Calculations on the reaction Si-H* + AlMe3 → Si-AlMe2* + CH4 (ligand exchange on a hydrogen-ended surface) on H/Si(110) at a coverage of one H on each first-layer Si (calculated in a cell of 1.25 square nanometers) with HSE06-D3(BJ)//r2SCAN+rVV10 with a ωB97M-V cluster correction (remark: not checked against measurements) yield an intrinsic activation energy (adsorbed state to transition state) of 1.42 eV, a barrier height measured from the separated reactants of 0.92 eV, a reverse activation energy relative to the adsorbed products of 1.69 eV and an overall barrier E_b (biggest climb from any state to a downstream state, up to and including desorption) of 1.42 eV.
Calculations on a •N≡Ga3 dangling bond with an added F, near the interface of Si3N4 on polar-face GaN (1.1 Å deep in GaN, interface 2, N-face (000-1) GaN/Si3N4) with HSE06 (remark: one site in one model) yield a spin-only total magnetic moment of the supercell, charge state 0 of 0.00 μ_B, a distance from the F atom to its nearest bonded neighbor, N, in the 0 charge state of 1.434 angstrom and an intrinsic atomic orbital (IAO) partial charge of F in charge state 0 of -0.22 e.
With r2SCAN+rVV10, we obtain for planar-constrained hexagonal h-AlN with 8.33% of the cations replaced by Y (wz (0001) in-plane lattice, ε_∥ = +1%, 1 SQS, Al44Y4N48) an ECN(Al) of 3.6, a mean bond distance of Al to its bonded neighbours of 1.855 angstrom, an ECN(Y) of 4.5, a mean bond distance of Y to its bonded neighbours of 2.157 angstrom, an ECN(N) of 3.5 and a mean bond distance of N to its bonded neighbours of 1.862 angstrom.
Calculations on atomic hydrogen occupying a subsurface interstice of the stepped Rh(211) facet (least tightly bound of 7 adsorbed H per cell (9.9 per nm²), incorporated at its most favorable site up to 2.15 Å into the slab, with the others kept on the surface) with rev-vdW-DF2 yield a H vibrational frequency (lowest of three modes, frozen lattice) of 658 1/cm, a wavenumber ν̃ of the second highest of three localised hydrogen vibrations in a static lattice of 706 1/cm and a vibrational wavenumber of H in the frozen host (highest of its three modes) of 749 1/cm.
Calculations on one impact of a neutral 35 eV Ar atom on clean TiN(100) surface (at normal incidence, aiming point 0.1 Å from the highest-lying atom (N), impact line 0.10 Å from top N and 0.10 Å from Ti 2.2 Å deeper than the top, slab temperature 0 K, at the maximum of the force on the projectile) with r2SCAN molecular dynamics (remark: one trajectory, not a mean) yield a force on the bombarding species of 23.2 eV/Å, a projectile distance to the closest nitrogen atom of 1.56 angstrom, a depth of the projectile relative to the highest host atom (positive below, negative above) of -0.78 angstrom and a kinetic energy E_kin of the bombarding particle of 9.80 eV.
Calculations on the reaction Ni(CH2CHCH2)Cp(g) + 3/2 (CH3)3CNH2(g) → Ni(s) + 25/6 CH3CHCH2(g) + 3/2 HCN(g) with ωB97M-V with measured sublimation enthalpies (remark: this method missed its lab check) yield a reaction enthalpy at 298 K of 1.82 eV.
With r2SCAN with half a core hole, we obtain for an O atom (neighbours Ga at 1.83 Å (which has 4 O), Ga at 1.84 Å (5 O), Zn at 2.16 Å (6 O)) in amorphous GaZnO_x (Ga/Zn = 2/1) (pristine, quenched model 1, 1 eV broadening, energies calibrated against the measured ZnO peak) (remark: not checked against measurements; a learned potential made the glass) a peak absorption cross section at the oxygen K edge (1st peak out of 2) of 1.07 Mb and a X-ray absorption cross-section σ at the 2nd of 2 O K-edge peaks of 0.94 Mb.
Calculations on the As_Ga centre near the interface of Al2O3-capped In0.5Ga0.5As(110) (d = 9.1 Å from interface 2 into In0.5Ga0.5As, bottom (110) face of In0.5Ga0.5As facing Al2O3, 4-fold As coordination) with TASK (remark: one site in one model; the same calculation in HSE06 missed its lab check) yield an effective Hubbard correlation energy U of the defect at charge +1 of 0.42 eV.
Calculations on SiH3Br adsorbed on Si-terminated HfSi(210) (axes b < c < a) with rev-vdW-DF2 (remark: some starts fell apart, so it may be short-lived) yield a d(Si_ads–Hf_surf), shortest of 2.65 angstrom, a shortest bond from adsorbate Si to surface Si of 2.75 angstrom, a d(H_ads–Hf_surf), shortest of 1.96 angstrom, a d(Br_ads–Hf_surf), shortest of 2.83 angstrom, a longest Si–H bond in the adsorbed species of 1.64 angstrom and a Si–Br bond length in the adsorbate of 2.58 angstrom.
Calculations on free-standing Al2O3(001) (θ parent phase, C2/m, thickness of 6 cation layers) (Miller indices referred to a 11.8 × 2.9 × 5.6 Å cell, 2×1 surface cell, 2 HCl adsorbed per 34 Å² cell on each surface) with PBEsol on r2SCAN+rVV10 geometries (remark: not checked against measurements) yield a ΔE_ads per HCl vs. the bare slab (exothermic if negative) of -2.109 eV.
With LDA, we obtain for rutile TiO2 with 3 P for Ti and 1 Li for Ti in 16 formula units (lowest arrangement found, stress-free, space group P1, the ideal rutile cell's axes a ≤ b) (remark: the same calculation in PBEsol on the r2SCAN+rVV10 structure missed its lab check; the rutile cell can't hold a distortion that may lower it) an optical dielectric constant along the a axis of 5.55, a bb component of the electronic dielectric tensor of 5.60 and a high-frequency dielectric constant along c of 6.65.
With optB88-vdW on rev-vdW-DF2 geometries, we obtain for an ordered monolayer of the thiol C7H8S (R-SH → RS* + H*, R = benzyl, H* on a surface anion) on bare (001) surface of the monoclinic polymorph of WO3 (remark: this kind of calculation missed its lab check; at one density or more, protons moved, so the layer isn't quite the equation's product) a packing density with the lower energy per molecule (1.84 vs. 3.69) of 3.69 molecules/nm².
With RPBE on rescaled r2SCAN geometries, we obtain for an unsupported (010) film with a thickness of 1.58 nm, made of Si2Ti (space group #63) (atomic layers: 11, termination: Si on Ti (both faces), unrelaxed first interlayer spacing: 1.99 Å, temperature: 300 K, current direction: [001]) (remark: not checked against measurements) a conductance per unit width in the ballistic limit of 10.8 G₀/nm, a ballistic Landauer conductance per cross-sectional area G/A of 0.524 ×10¹⁵ S/m², a (G_bal/A)/(G_bal/A)_bulk of 1.43 and a conductivity relative to bulk at the same constant relaxation time of 1.40.
With B2GP-PLYP-D3(BJ)//ωB97X-D3(BJ), we obtain for the gas-phase dissociative electron attachment e⁻ + ScCl2(NEt2) → ScCl(NEt2) + Cl⁻ (remark: not checked against measurements) a thermodynamic threshold energy at 0 K of 1.91 eV.
With HSE06 on r2SCAN geometries, we obtain for an O atom (bonded to 3 Ga; 2.77 Å from the defect) at interstitial H (charge -1; as H on metal; nearest metals Ga at 1.6 Å, Ga at 1.7 Å, Ga at 2.8 Å, Ga at 3.0 Å and Ga at 3.1 Å) in amorphous GaZnO_x (Ga/Zn = 5/1) (remark: such values missed their lab check; a learned potential made the glass; usually not the lowest form at this charge) an oxygen-17 quadrupolar coupling C_Q of 2.60 MHz.
With r2SCAN molecular dynamics, we obtain for one impact of a neutral 25 eV Ar atom on α-cristobalite SiO2(101) with trimethylsiloxy and OH coverages of 2.4 and 2.4 nm⁻² (normal incidence, aimed 0.1 Å from the highest Si atom, on a line passing 0.87 Å from H 2.2 Å above the top and 1.28 Å from C 1.2 Å above the top, slab at 0 K) (remark: not checked against measurements; one trajectory, not a mean) a final polar angle of the scattered Ar atom relative to the surface normal of 39 degrees, an angle through which the reflected Ar projectile is deflected from its original direction of 141 degrees and an exit angle of the CH3 ejected from the front (from the normal) of 33 degrees.
With transition-state theory on RPBE with r2SCAN+rVV10's prefactor, we obtain for a single Mo adatom on Ag(111) under 1.5% of biaxial compression (remark: not checked against measurements; only a scale, as the barrier is under 3 kT) a Γ_hop per path in the easiest direction at 25 °C of 4.4e+11 s⁻¹, a Γ_hop per path in the easiest direction at 100 °C of 5.3e+11 s⁻¹, a Γ_hop per path in the easiest direction at 250 °C of 6.6e+11 s⁻¹ and a Γ_hop per path in the easiest direction at 400 °C of 7.4e+11 s⁻¹.
Calculations on zinc diffusing interstitially in bromellite (BeO) (path: the lowest for long-range travel within one plane, charge 0) with r2SCAN (remark: a rival form or path lies close; not checked against measurements) yield a migration energy E_m at ΔV/V_0 = -1.5% (hydrostatic) of 1.379 eV, a migration energy E_m at ΔV/V_0 = +1.5% (hydrostatic) of 1.303 eV, a diffusion barrier at +2% equibiaxial strain in the (001) plane of 1.420 eV, a lowest migration barrier over all orientations with uniaxial stress along [100] giving -1% strain of 1.325 eV and a lowest migration barrier over all orientations with uniaxial stress along [100] giving +1% strain of 1.350 eV.
Calculations on yttrium on the aluminum site neighboring zirconium on the aluminum site (Y_Al–Zr_Al) in wurtzite AlN (charge 0, spin 1/2, about Cs symmetry, nucleus: N with 2 Al at 1.82 Å, 1 Zr at 2.14 Å and 1 Y at 2.17 Å, 2.14 Å from the atom with the most spin) with r2SCAN on HSE06 geometries yield a ¹⁴N nuclear quadrupole coupling constant of -1.18 MHz and a net spin within the atom's Voronoi cell of 0.072 electrons.
With ωB97X-D3(BJ), we obtain for the transition state for the gas-phase ligand-exchange reaction MoO(CH3)Cl3 + Al(CH3)3 → MoO(CH3)2Cl2 + Al(CH3)2Cl (singlet-state reaction) a breaking Mo–Cl bond length of 2.94 angstrom, a breaking-bond Mo-Cl MBO of 0.33, a breaking Al–C bond length of 2.30 angstrom, a breaking-bond Al-C MBO of 0.28, a d(Mo–C) of the forming bond of 2.28 angstrom and a MBO(Mo···C) for the bond being formed of 0.86.
Calculations on a Zn atom (bonded to 4 O; 2.11 Å from the defect) at an O vacancy (charge +2; the missing O was bonded to 2 Ga and 1 Zn; nearest metals Ga at 2.0 Å, Ga at 2.1 Å, Zn at 2.1 Å, Ga at 2.2 Å and Ga at 3.2 Å) in amorphous GaZnO_x (Ga/Zn = 1/1) with r2SCAN (remark: such values missed their lab check; a learned potential made the glass; includes a lasting rearrangement of the glass) yield a ⁶⁷Zn quadrupole coupling constant (C_Q) of -27.3 MHz and an EFG tensor asymmetry of 0.52.
With r2SCAN, we obtain for an In atom (bonded to 6 O; 3.63 Å from the defect) at interstitial H (charge -1; as a hydroxyl; nearest metals Ga at 2.7 Å, Zn at 2.7 Å, In at 2.8 Å, In at 3.0 Å and In at 3.2 Å) in amorphous oxide with a metal composition of In:Ga:Zn = 10:1:1 (remark: such values missed their lab check, which had only other elements; a learned potential made the glass; it may ionize in a larger cell; metals trap two of the electrons, and in HSE06 such forms are almost never as stable as charge +1; includes a lasting rearrangement of the glass; the sign means little, as η is near 1) a quadrupole coupling constant C_Q of ¹¹⁵In of 134 MHz and an EFG tensor asymmetry of 0.95.
Calculations on a near-interface In vacancy at HfO2 on In-terminated InAs(001) (within the InAs layer, 0.2 Å from its lower (001) face (cation-terminated) adjoining HfO2 at interface 2, first shell 2 As + 3 O) with HSE06 (remark: one site in one model; shallow levels aren't counted; includes a wider rearrangement of the stack; the defect moves or rebonds away from this site) yield a defect charge q stable over the whole InAs bandgap of 1 e.
Calculations on the CCHCHCO* fragmentation step giving CHCHC* + CO* on an Ir(100) slab with rev-vdW-DF2 (remark: not checked against measurements) yield a ΔE_rxn (species adsorbed separately) of -0.69 eV.